DFT results

RuTa5 in C2/m; DFT (PBEsol); cell volume per atom: 16.8 Å³/atom
CaO2 in Cmcm, (001) biaxial strain, ε = -1.5%; DFT (PBEsol); calculated band gap E_g: 2.34 eV
Ga2In3P4Sb in R3m, (0001) biaxial strain, ε = +0.8%; r2SCAN meta-GGA; energy relative to the unstrained structure: 1.357 meV per atom; ⟨σ_∥⟩ (tension positive): 1.063 GPa
MgCa3PAsI2 in Pm; DSH; calculated band gap E_g: 2.60 eV